Simulation summary

Formula & Symmetry & Case & Functional & Remark & Result \\
\hline
interstitial B at the Σ5 (210)[001] STGB in L1_2-ordered Al3Sc & - & one segregated atom for every 1.12 nm² of boundary & DFT-PBEsol & not checked against measurements & energy of the solute at its most stable segregation site minus that at an interstitial site in bulk Al3Sc -0.97 eV \\
a-SiO2 surface, OH coverage 4.1 nm⁻² & - & etch step (*O)2SiF(OH) + HF(g) + H2O(g) → (*O)SiF2(OH) + *OH + H2O(g) (HF breaking the Si-O back bond, with H2O as the proton's relay), four-coordinate silicon site, initial bond distances 1.59 Å to fluorine and 1.59, 1.61 and 1.63 Å to oxygen, 1.45 nm² cell & r²SCAN+rVV10 & this method missed its lab check on barriers; a better way to the gas may need less; one patch of a glass that a learned potential made; one site of one small amorphous model; the reference surface relaxed to a lower form; the surface is metastable, as it has a lower form & overall energy barrier, desorption included (largest energy rise from any state to any later state) 0.99 eV \\
amorphous In-Zn mixed oxide with a molar In-to-Zn ratio of 2:1 & - & O atom (bonded to 4 In; 3.49 Å from the defect) at an O vacancy holding two H (charge +2; as one H on metal and a hydroxyl; the missing O was bonded to 4 In; nearest metals In at 2.1 Å, In at 2.2 Å, In at 2.7 Å, In at 3.1 Å and In at 3.5 Å) & DFT-r2SCAN & such values missed their lab check; a learned potential made the glass & NQCC C_Q for ¹⁷O -2.20 MHz; η (EFG) 0.67 \\
4H-SiC & P63mc & interstitial Ta, net spin 0 μB at charge +3 and 1 μB at charge +2 & HSE06 + one-dimensional multiphonon theory & from an extrapolated curve; other routes probably dominate; such values missed their lab check badly, and real capture can be far faster & σn(T = 300 K) for direct multiphonon capture of an electron at a defect of charge +3 1.2e-22 cm²; σn(T = 150 K) for direct multiphonon capture of an electron at a defect of charge +3 3e-23 cm²; σn(T = 450 K) for direct multiphonon capture of an electron at a defect of charge +3 7.1e-22 cm²; Cn (300 K, direct multiphonon capture, defect charge q = +3 before capture) 2.3e-15 cm³/s; activation energy of the electron capture cross-section near 300 K, charge state +3 0.09 eV \\